Computed values

r²SCAN predicts that Co₃RuCu₂Al₆ [I4mm] (remark: doubtful) has a ΔE_mix vs. P4/mmm Ru₂CuAl₃ and P4/mmm Co₂CuAl₃ of 7.256 meV atom⁻¹.